Computed values

formula	case	theory	remark	O 1s binding energy shift without final-state effects, relative to the O average in the defect-free film [eV]	O 1s binding energy shift in the initial-state approximation, relative to the same atom without the defect [eV]
amorphous InGaZnO4	O atom (bonded to 3 Ga; 2.80 Å from the defect) at an O vacancy holding one H (charge +1; as H on metal; the missing O was bonded to 2 In, 1 Ga and 1 Zn; nearest metals Ga at 1.7 Å, In at 2.4 Å, Zn at 2.6 Å, In at 2.8 Å and Zn at 3.2 Å)	r2SCAN meta-GGA	not checked against measurements; a learned potential made the glass; without the cell's charged background, about 0.2 eV higher per unit of positive charge; with the core hole its sign may differ	0.07	0.02